Calculated properties

Sn4SSe6Te in P3m1, +1.5% uniaxial strain along [11-20]
functional: LDA
computed energy gap: 0.00 eV

InS in P6$_{3}$/mmc
functional: rev-vdW-DF2
computed energy gap: 0.67 eV
experiment: InS (β, orthorhombic, Pnnm): band gap = 2.07 eV (indirect)

Ni$_{4}$Co$_{4}$N in I4/mmm, +3.6% axial strain along [001] at fixed cross-section
functional: r²SCAN
computed energy gap: 0.00 eV

AuCs$_{5}$O$_{2}$Te in P4/mmm, -1.5% strain applied along the [001] axis
functional: SCAN+rVV10
computed energy gap: 1.25 eV